Simulation summary

1. AlSi2ON3 in P63/m, temperature: 300, grain: 20: r2SCAN lattice contribution to the thermal conductivity at 300 K, maximized over direction (Boltzmann equation, r2SCAN functional) 144.62 W m-1 K-1, direction-averaged phonon thermal conductivity of the isotopically pure crystal at 300 K from the Boltzmann transport equation with r2SCAN 65.66 W m-1 K-1, 4ph scattering rate Γ_4ph normalised by the total rate for heat-carrying modes at 300 K (BTE with r2SCAN force constants) 2.8 %, Λ at κ_cum/κ_L = 0.5 (r2SCAN phonon BTE, 300 K) 85.1 nm, lattice contribution to the thermal conductivity along a at 300 K (Boltzmann transport, r2SCAN functional) 24.59 W m-1 K-1, κ_ph(300 K) parallel to b from the Peierls–Boltzmann equation at the r²SCAN level 24.59 W m-1 K-1
2. Zn2GeS4 in I-4: an optimally tuned hybrid with spin-orbit coupling computed E_g 3.55 eV
3. Na2CaAu2 in P4_2/mnm: r2SCAN cell volume per atom 24.6 Å^3/atom
4. Si13F42 in Pm: r²SCAN with independent particles and HSE06's gap, at 589 nm birefringence Δn at 589 nm for a photon energy below the direct gap 0.204, refractive index n at 589 nm (below the direct band gap) 1.37